First-principles data

- orthorhombic FePtPdNi [Pmmm]: PBE density of states within about 0.4 eV of the Fermi level 0.857 states/eV per atom, spin polarisation near the Fermi level -52.18 %, largest spin moment on one atom 3.126 μB
- MnCoAlSi [F-43m], Ge substituting for Si, 1 in 8: PBEsol (remark: doubtful) density of states within about 0.4 eV of the Fermi level 0.690 states/eV per atom
- TaMoSTe3 [P3m1]: LDA (remark: doubtful) density of states within about 0.4 eV of the Fermi level 0.495 states/eV per atom
- HfZrN2 [P-1]: r²SCAN density of states within about 0.4 eV of the Fermi level 0.308 states/eV per atom
- Ti3VSi4 [Pmmm]: PBEsol density of states within about 0.4 eV of the Fermi level 0.650 states/eV per atom
- rhombohedral Hf<sub>3</sub>WC<sub>4</sub> [R-3m]: PBEsol density of states within about 0.4 eV of the Fermi level 0.224 states/eV per atom
- CaBe2Ge2-type ThNi<sub>2</sub>P<sub>2</sub>, substitutional barium impurity at the thorium site, 12.5% Ba: PBEsol density of states within about 0.4 eV of the Fermi level 0.419 states/eV per atom
- tetragonal KPb [P4/mmm]: LDA density of states within about 0.4 eV of the Fermi level 0.727 states/eV per atom
- tetragonal ZrCuSiAs [P4/nmm]: WC density of states within about 0.4 eV of the Fermi level 0.203 states/eV per atom
- NiTi martensite, substitutional silver impurity at the nickel site, under -1.5% of biaxial strain in the (010) plane, 8.33% Ag: PBE density of states within about 0.4 eV of the Fermi level 0.976 states/eV per atom
- BaPd2As2 [P2/m]: r²SCAN density of states within about 0.4 eV of the Fermi level 0.376 states/eV per atom
- cubic Cs<sub>2</sub>CuF<sub>6</sub> [Fm-3m]: r²SCAN (remark: doubtful) density of states within about 0.4 eV of the Fermi level 0.311 states/eV per atom, spin polarisation near the Fermi level 99.05 %
- 1T-PtSe<sub>2</sub> [P-3m1], neutral platinum-site vacancy, under +1.5% of biaxial strain in the (0001) plane, 27-atom cell: PBE (remark: doubtful: the average over energy may be far from the value at the Fermi level itself, and can even change the other way) density of states within about 0.4 eV of the Fermi level 0.294 states/eV per atom
- triclinic Ga<sub>6</sub>N<sub>3</sub>P<sub>2</sub>As [P1], neutral gallium-site vacancy (site 5 of 6), 24-atom cell: PBEsol+D3(BJ) density of states within about 0.4 eV of the Fermi level 0.130 states/eV per atom
- hexagonal Ni<sub>3</sub>N, neutral nitrogen-site vacancy, 24-atom cell: LDA density of states within about 0.4 eV of the Fermi level 1.020 states/eV per atom
- PdNi [R-3m], Cd substituting for Pd, 5.56% Cd: PBE density of states within about 0.4 eV of the Fermi level 1.400 states/eV per atom, spin polarisation near the Fermi level -57.33 %, net spin moment of the cell 16.96 μB, largest spin moment on one atom 0.837 μB
- HfTi5N6 [P2/m], Pb substituting for Ti (site 3 of 3), 10% Pb: LDA density of states within about 0.4 eV of the Fermi level 0.389 states/eV per atom
- hexagonal In<sub>2</sub>MnFeO<sub>6</sub> [P-6m2], neutral oxygen-site vacancy (next to 3 Mn), 30-atom cell: PBE (remark: doubtful) density of states within about 0.4 eV of the Fermi level 0.256 states/eV per atom
- trirutile Fe<sub>2</sub>TeO<sub>6</sub>, neutral fluorine interstitial, 36-atom cell: PBE (remark: not the ground state) density of states within about 0.4 eV of the Fermi level 0.335 states/eV per atom, spin polarisation near the Fermi level -35.92 %, net spin moment of the cell 32.38 μB, largest spin moment on one atom 3.771 μB
- hexagonal MoSiC<sub>2</sub> [P6<sub>3</sub>mc], substitutional tantalum impurity at the molybdenum site, 5.56% Ta: PBE (remark: doubtful: the cells may differ in a second way, such as a distortion that only some of them made, so their differences needn't come from the stated change) density of states within about 0.4 eV of the Fermi level 0.442 states/eV per atom
- L12 Pd<sub>3</sub>Au, neutral gold-site vacancy, 32-atom cell: PBE (remark: doubtful) density of states within about 0.4 eV of the Fermi level 1.218 states/eV per atom
- orthorhombic Si<sub>4</sub>CGe<sub>3</sub> [Amm2], neutral interstitial germanium, 32-atom cell: PBE+D3 density of states within about 0.4 eV of the Fermi level 0.134 states/eV per atom
- monoclinic IrCo<sub>2</sub>NiSi<sub>4</sub> [Pm]: BLYP density of states within about 0.4 eV of the Fermi level 0.378 states/eV per atom
- hcp Au, neutral boron interstitial, 36-atom cell: PBEsol density of states within about 0.4 eV of the Fermi level 0.261 states/eV per atom